formula	system	theory	Si 2p3/2 XPS peak position on a binding-energy scale zeroed at the adsorbate-free surface's vacuum level and calibrated with one measured line [eV]	binding energy offset of the silicon 2p3/2 photoemission peak from the substrate's own peak [eV]	ΔBE_initial(Si 2p3/2) vs. substrate peak [eV]	final-state term of ΔEB(Si 2p3/2) relative to the substrate peak [eV]
bare Si(100), with buckled dimers (p(2×2))	surface Si atom (bonded to 3 Si, and to C of the adsorbate; 0.4 Å below the adsorbate-free surface's top heavy atom) beside intact adsorbed CO2, coverage 0.85 per nm²	r2SCAN ΔSCF on r2SCAN+rVV10 geometries	104.37	0.12	0.01	0.11